DFT results

Q: What does ωB97X-D3(BJ) give for an intermediate in the gas-phase exchange of ligands between TiBr4 and AlH(CH3)2 to give TiHBr3 and Al(CH3)2Br (spin singlet, original and newly formed bonds coexisting)?
A: The Al-Br distance (bond that the reaction forms) is 2.44 Å and the Al-Br Mayer bond order (bond that the reaction forms) is 0.54.

Task: estimate the ωB97X-D3(BJ) result for the product complex (PC) for the ligand exchange TiBr4(g) + AlH(CH3)2(g) → TiHBr3(g) + Al(CH3)2Br(g) (singlet spin state).
Answer: Al-Br distance (bond that the reaction forms) 2.44 Å and Al-Br Mayer bond order (bond that the reaction forms) 0.59

Q: What does ωB97X-D3(BJ) give for the transition state for gas-phase ligand exchange between SiBr4 and Al(CH3)3 to give SiBr3CH3 and Al(CH3)2Br (S = 0 pathway)?
A: The Al-Br distance (forming bond) is 2.50 Å and the Al-Br Mayer bond order (forming bond) is 0.46.

Q: What does ωB97X-D3(BJ) give for gaseous AlBr3(NCMe)⁻ (doublet, anion of: (acetonitrile)tribromoaluminium)?
A: The Al-Br distance (center to ligand) is 2.315 Å, the Al-N distance is 1.829 Å, the smallest Br-Al-Br angle is 109 degrees, the largest Br-Al-Br angle is 110 degrees, the smallest Br-Al-N angle is 108 degrees and the largest Br-Al-N angle is 113 degrees.

Q: What does ωB97X-D3(BJ) give for the gas-phase ligand exchange MoO2Br2 + Al(N(CH3)2)3 → MoO2(N(CH3)2)Br + Al(N(CH3)2)2Br?
A: The Al-Br distance (new bond in the second product) is 2.26 Å, the Al-Br Mayer bond order (new bond in the second product) is 1.12 and the Hirshfeld charge on the Al in the second product is 0.54 e.

Q: What does ωB97X-D3(BJ) give for the product complex of the gas-phase ligand exchange NbBr5 + AlI3 → NbBr4I + AlBrI2 (singlet)?
A: The Al-Br distance (bond that the reaction forms) is 2.38 Å and the Al-Br Mayer bond order (bond that the reaction forms) is 0.72.

Task: estimate the ωB97X-D3(BJ) result for the reactant complex (RC) for the ligand-exchange reaction NbBr5 + AlI3 → NbBr4I + AlBrI2 in the gas phase (singlet spin state).
Answer: Al-Br distance (bond that the reaction forms) 2.50 Å and Al-Br Mayer bond order (bond that the reaction forms) 0.58

Task: estimate the ωB97X-D3(BJ) result for the transition state for gas-phase ligand exchange between TaBr5 and AlH3 to give TaHBr4 and AlH2Br (reaction step 2 of 2 on the singlet potential energy surface).
Answer: Al-Br distance (bond that the reaction forms) 2.39 Å and Al-Br Mayer bond order (bond that the reaction forms) 0.71